Calculated properties

HSE06 run on threefold-coordinated Si atom with one dangling bond and three O neighbours, near the interface between SiO₂ and Si₀.₇₅Ge₀.₂₅(001) strained to the Si lattice, 3.6 Å into the amorphous SiO2 from interface 2, total charge 0, reaction: Si-H + NH3 → Si-NH2 + H2 (remark: one path at one site in one model; an end point may not be fully relaxed; not checked against measurements) finished: ETS − [E(neutral passivated site) + E(NH₃, gas)] = 1.62 eV
r2SCAN run on Si dangling bond with two C back-bonds and one N back-bond near the nitridated SiO₂/4H-SiC(112̄0) interface, 0.6 Å into the 4H-SiC from interface 1, total charge 0, reaction: Si-H + NH3 → Si-NH2 + H2 (remark: one path at one site in one model; the bonds that change differ from those named; not checked against measurements) finished: ETS − [E(neutral passivated site) + E(NH₃, gas)] = 1.57 eV